First-principles data

1. SnSSe, free-standing 2D crystal: HSE06 hybrid DFT electron affinity (EA) 4.96 eV
2. AuBr, free-standing 2D crystal: DFT (PBE) electron affinity (EA) 3.31 eV
3. AlOCl, free-standing 2D crystal, lattice fixed to that of VOCl: PBE+U electron affinity (EA) 2.75 eV
4. WMoS3Se, free-standing 2D crystal: WC (remark: doubtful) electron affinity (EA) 4.10 eV